Calculated properties

[ωB97M-V//ωB97X-D3(BJ)] the product complex of the gas-phase ligand exchange RuF5 + SiH2Cl2 → RuHF4 + SiHCl2F, quartet (remark: not checked against measurements): enthalpy at 298 K relative to the separated reactants = -251.2 kJ/mol
[PBE0-D3(BJ)//ωB97X-D3(BJ)] the product complex of the gas-phase protolysis Pt(CH2CHCH2)2 + CH3OH → Pt(CH2CHCH2)(CH3O) + CH3CHCH2, singlet (remark: not checked against measurements): enthalpy at 298 K relative to the separated reactants = -9.4 kJ/mol
[PW6B95-D3(BJ)//ωB97X-D3(BJ)] the reactant complex of the gas-phase ligand exchange InCl3 + SiH2Cl2 → InHCl2 + SiHCl3, singlet (remark: not checked against measurements): enthalpy at 298 K relative to the separated reactants = -32.7 kJ/mol
[ωB97M-V//ωB97X-D3(BJ)] reactant complex of the gas-phase oxidative addition RhCp + CH3OH → RhH(CH3O)Cp, triplet state (remark: not checked against measurements): enthalpy at 298 K relative to the separated reactants = -63.9 kJ/mol
[PBE0-D3(BJ)//ωB97X-D3(BJ)] the reactant complex of the gas-phase silylation Ta(CH3)3Cl2 + Si2H6 → Ta(SiH3)(CH3)3Cl + SiH3Cl, singlet (remark: not checked against measurements): enthalpy at 298 K relative to the separated reactants = -9.3 kJ/mol
[PW6B95-D3(BJ)//ωB97X-D3(BJ)] pre-reaction complex of the gas-phase reaction MoOF4 + B(OH)(OSiH3)2 → Mo(OB(OSiH3)2)(OH)F4, singlet; second reactant: a molecular model of boron's hydroxyl; surface modeled: silica (remark: not checked against measurements): enthalpy at 298 K relative to the separated reactants = -57.8 kJ/mol
[r2SCAN-D4//ωB97X-D3(BJ)] the reactant complex of the gas-phase ligand exchange RhH(CO)4 + AlCl3 → RhCl(CO)4 + AlHCl2, singlet (remark: not checked against measurements): enthalpy at 298 K relative to the separated reactants = -47.7 kJ/mol
[r2SCAN-D4//ωB97X-D3(BJ)] product complex of the gas-phase silylation Sc(MeCp)3 + SiH4 → Sc(MeCp)2(SiH3) + MeCpH, singlet; MeCpH: 1-methylcyclopentadiene (remark: not checked against measurements): enthalpy at 298 K relative to the separated reactants = 48.4 kJ/mol
[ωB97M-V//ωB97X-D3(BJ)] pre-reaction complex of the gas-phase reaction Al(CH3)3 + SiH(OSiH3)3 → AlH(CH3)2 + Si(CH3)(OSiH3)3, singlet; second reactant: a molecular model of a hydride; surface modeled: silica (remark: not checked against measurements): enthalpy at 298 K relative to the separated reactants = -60.1 kJ/mol
[PBE0-D3(BJ)//ωB97X-D3(BJ)] reactant complex of the gas-phase ligand exchange Pt(MeCp)(CH3)3 + BCl3 → Pt(MeCp)(CH3)2Cl + BCl2CH3, singlet spin state (remark: not checked against measurements): enthalpy at 298 K relative to the separated reactants = -56.6 kJ/mol
[PBE0-D3(BJ)//ωB97X-D3(BJ)] the product complex of the gas-phase reaction MoOF4 + Si(NH2)3 → MoOF3 + SiF(NH2)3, doublet; second reactant: a molecular model of a K centre, which is a threefold Si with an unpaired electron; surface modeled: silicon nitride (remark: not checked against measurements): enthalpy at 298 K relative to the separated reactants = -405.2 kJ/mol
[PBE0-D3(BJ)//ωB97X-D3(BJ)] intermediate of the gas-phase ligand exchange Nb((CH3)3CN)(N(CH3)2)3 + SiH2Cl2 → Nb((CH3)3CN)(N(CH3)2)2Cl + SiH2ClN(CH3)2, singlet state, off-pathway, with both old and new bonds present (remark: not checked against measurements): enthalpy at 298 K relative to the separated reactants = -43.6 kJ/mol
[PW6B95-D3(BJ)//ωB97X-D3(BJ)] product complex of the gas-phase reaction HF + Si(OH)3(Si(OH)3) → SiH(OH)3 + SiF(OH)3, singlet; second reactant: a molecular model of an oxygen vacancy, which is an Si-Si bond; surface modeled: silica (remark: not checked against measurements): enthalpy at 298 K relative to the separated reactants = -213.5 kJ/mol
[ωB97M-V//ωB97X-D3(BJ)] reactant complex of the gas-phase oxidative addition Ru(chd)(CO)2 + HCl → RuH(chd)Cl(CO)2, singlet; chd: 1,3-cyclohexadiene (remark: not checked against measurements): enthalpy at 298 K relative to the separated reactants = -41.6 kJ/mol
[r2SCAN-D4//ωB97X-D3(BJ)] reactant complex of the gas-phase reaction HfCp2Cl2 + HOSiH2OSiH2OH → Hf(OSiH2OSiH2OH)CpCl2 + CpH, singlet; path: direct proton transfer from the second OH; second reactant: a molecular model of a pair of neighbouring silanols; surface modeled: silica (remark: not checked against measurements): enthalpy at 298 K relative to the separated reactants = -45.6 kJ/mol
[r2SCAN-D4//ωB97X-D3(BJ)] post-reactive complex for MoO2I2 + AlH3 → MoH(O)2I + AlH2I (ligand exchange, gas phase), singlet spin state (remark: not checked against measurements): enthalpy at 298 K relative to the separated reactants = -148.3 kJ/mol
[PW6B95-D3(BJ)//ωB97X-D3(BJ)] the reactant complex of the gas-phase oxidative addition Rh(MeCp) + HCl → RhH(MeCp)Cl, triplet (remark: not checked against measurements): enthalpy at 298 K relative to the separated reactants = -46.5 kJ/mol
[r2SCAN-D4//ωB97X-D3(BJ)] intermediate complex in the ligand exchange In(CH3)3 + AlH(CH3)2 → InH(CH3)2 + Al(CH3)3 in the gas phase, S = 0, new bonds formed and old bonds not yet broken (remark: not checked against measurements): enthalpy at 298 K relative to the separated reactants = -112.9 kJ/mol
[r2SCAN-D4//ωB97X-D3(BJ)] intermediate of the gas-phase abstraction RuCl2(CO)3 + H → RuCl(CO)3 + HCl, doublet, with both the old and the new bonds, off the path (remark: not checked against measurements): enthalpy at 298 K relative to the separated reactants = -171.7 kJ/mol
[PBE0-D3(BJ)//ωB97X-D3(BJ)] reactant complex of the gas-phase ligand exchange Pt(acac)2 + Zn(C2H5)2 → Pt(C2H5)(acac) + Zn(C2H5)(acac), singlet; acac: acetylacetonate (remark: not checked against measurements): enthalpy at 298 K relative to the separated reactants = -50.5 kJ/mol
[PBE0-D3(BJ)//ωB97X-D3(BJ)] pre-reaction complex of the gas-phase protolysis WF6 + (CH3)3CNH2 → W((CH3)3CNH)F5 + HF, singlet spin state (remark: not checked against measurements): enthalpy at 298 K relative to the separated reactants = -48.9 kJ/mol
[ωB97M-V//ωB97X-D3(BJ)] RuOF3···HF product complex formed by gas-phase abstraction from RuOF4 by atomic hydrogen, calculated as a doublet (remark: not checked against measurements): enthalpy at 298 K relative to the separated reactants = -337.0 kJ/mol
[ωB97M-V//ωB97X-D3(BJ)] reactant complex (RC) for the ligand-exchange reaction BCl3 + Al(C2H5)3 → BCl2CH2CH3 + Al(C2H5)2Cl in the gas phase, singlet spin state (remark: not checked against measurements): enthalpy at 298 K relative to the separated reactants = -22.6 kJ/mol
[PW6B95-D3(BJ)//ωB97X-D3(BJ)] reactant complex (RC) for the ligand-exchange reaction ZrCl4 + Zn(C2H5)2 → Zr(C2H5)Cl3 + Zn(C2H5)Cl in the gas phase, singlet spin state (remark: not checked against measurements): enthalpy at 298 K relative to the separated reactants = -32.1 kJ/mol